Simulation summary

compound, case, functional, remark, "binding energy (positive if bound) relative to interstitial H 5.5 Å into the amorphous InGa₃Zn₂O₈, Fermi level at the VBM of amorphous InGa₃Zn₂O₈ [eV]", "H binding energy relative to interstitial H 5.5 Å into a-InGa₃Zn₂O₈, positive if bound, EF at midgap of a-InGa₃Zn₂O₈ [eV]", "Eb (positive if bound) vs. interstitial H 5.5 Å into amorphous InGa₃Zn₂O₈, EF at the conduction band minimum of amorphous InGa₃Zn₂O₈ [eV]"
Ti_Ga + H near the interface of amorphous Al₂O₃ on amorphous InGa₃Zn₂O₈, at a depth of 2.2 Å in amorphous InGa₃Zn₂O₈ from interface 1, r²SCAN, one site in one model; not checked against measurements, -0.32, -0.32, -0.32